With DFT-r2SCAN, we obtain for langasite-type La3Ga5ZrO14 (at T = 600 K) a lattice contribution to the thermal conductivity of 1.1 W/mK, a lattice thermal conductivity κ_pure of isotopically pure material of 1.1 W/mK, a phonon thermal conductivity for a grain size of 100 nm of 1.1 W/mK, a lattice thermal diffusivity of 0.40 mm²/s, a ρc_v of 2.87 MJ/(m³ K) and a specific-heat-weighted anharmonic phonon linewidth in percent of frequency of 7.9.
Calculations on K3PO4 [Pnma] with DFT-r2SCAN yield a high-frequency dielectric constant of 2.32, an ionic part of the relative permittivity of 3.97, a RI of 1.52, a Δn of 0.004, a reflectivity below the band gap of 0.043 and an electronic contribution to the polarizability of 9.78 Å³ per formula unit. As measured, it has a refractive index of 1.5.
With DFT-r2SCAN, we obtain for CaAuAl [Pnma] a ρ_a(300 K) of 27 micro-ohm cm, an electrical resistivity along the b axis at room temperature of 16 micro-ohm cm and a c-axis resistivity at room temperature of 18 micro-ohm cm.
With DFT-r2SCAN, we obtain for Zn5Se4S [R3m] an average linear thermal expansion coefficient at room temperature of 7.8 ×10⁻⁶ K⁻¹, an average linear thermal expansion coefficient between 300 and 1000 K of 8.3 ×10⁻⁶ K⁻¹, a fully quasi-harmonic thermal expansion coefficient at room temperature of 8.0 ×10⁻⁶ K⁻¹, an average Gruneisen parameter at room temperature of 0.88, a thermal pressure coefficient at room temperature of 1.5 MPa/K and a relative volume increase due to zero-point motion of 0.43 % of volume.
With r2SCAN+U and HSE06, we obtain for double perovskite Sr2NiTeO6 [C2/m] a static relative permittivity of 14.0.
Calculations on AgInSnS4 [Imma] with DFT-r2SCAN yield a static relative permittivity of 12.9.
With DFT-r2SCAN, we obtain for ordered Ga0.5Al0.5F3 [R-3] (at T = 600 K) an upper cut-off frequency enclosing 50% of the integrated spectral thermal conductivity κ(ω) for 100 nm grains of 110 cm⁻¹ and an upper cut-off frequency enclosing 90% of the integrated spectral thermal conductivity κ(ω) for 100 nm grains of 338 cm⁻¹.
Calculations on CaIn2Si2O8 [P21/c] with DFT-r2SCAN yield a spontaneous electric polarisation (P_s) of 0.0 μC/cm2.
With DFT-r2SCAN, we obtain for ordered Cd0.5Zn0.5S [Pmc21] a powder d_eff of 6.85 pm/V, a largest nonlinear optical coefficient d with fundamental and second harmonic polarised in the same direction of 13.9 pm/V and a Miller coefficient of 0.079 pm/V.
With HSE06 with spin–orbit coupling, we obtain for conduction electrons in Li3AlMo2O6(AsO4)2 [P-1] an absolute Seebeck coefficient S(T = 300 K) at doping level N = 1e+18 cm⁻³ of -692 μV/K, an absolute Seebeck coefficient S(T = 300 K) at doping level N = 1e+19 cm⁻³ of -494 μV/K, an absolute Seebeck coefficient S(T = 300 K) at doping level N = 1e+20 cm⁻³ of -299 μV/K and an absolute Seebeck coefficient S(T = 300 K) at doping level N = 1e+21 cm⁻³ of -123 μV/K.
With DFT-r2SCAN, we obtain for InGa3O6 [Cm] an rms atomic displacement of indium per Cartesian direction at 298 K of 0.068 Å, an rms atomic displacement of gallium per Cartesian direction at 298 K of 0.078 Å and an rms atomic displacement of oxygen per Cartesian direction at 298 K of 0.085 Å.
Calculations on Sr3LaZnRuO8 [Amm2] with DFT-r2SCAN (remark: has imaginary modes; without LO-TO splitting) yield an ω_max(Γ) of 771 cm⁻¹.
Calculations on Sr4CaTe5 [I4/mmm] with DFT-HSE06 yield a high-frequency dielectric constant of 5.40, a RI of 2.32, a Δn of 0.001, a reflectivity below the band gap of 0.159 and an electronic contribution to the polarizability of 51.2 Å³ per formula unit.
Calculations on BiPdSbO6 [P-31c] (at T = 300 K) with DFT-r2SCAN yield a κ_L,a of 7.8 W/mK, a b-axis lattice thermal conductivity of 7.8 W/mK and a κ_L,c of 5.6 W/mK.
Calculations on SrZn(CN2)2 [Cmcm] with DFT-r2SCAN yield a distance to the convex hull of 0.0 meV per atom, a cohesive energy (E_coh) of 5.28 eV/atom and a crystal density of 3.38 g/cm³.
Calculations on Rh2Sb [Pnma] with PBEsol with spin–orbit coupling yield a median phonon energy weighted by contribution to the resistivity at 77 K of 12 meV.